Calculated properties

Crystal	Symmetry	Functional	Spontaneous polarization P_s [μC/cm2]
Pb4Ti3VO12	I4mm	r2SCAN, at 0 K, by one route	127.1
orthorhombic SnTi4PbSr2O12	Pmm2, no. 25	r2SCAN, at 0 K, by one route	117.1
monoclinic MnZn2O3	Cc, no. 9	r2SCAN+U, at 0 K, by one route	81.5
orthorhombic WSb2O6	Pmn2_1, no. 31	r2SCAN, at 0 K, by one route	101.2
monoclinic TiFeBiSrO6	Pc, no. 7	r2SCAN, at 0 K, by one route	69.1
rhombohedral AlFeO3	R3c, no. 161	r2SCAN+U, at 0 K, by one route	99.5
Bi4WMoO12	P21	r2SCAN, at 0 K, by one route	78.0